Calculated properties

According to r²SCAN, monoclinic CoGe4Mn4Ni3 in Pm has a bulk modulus of 118 GPa.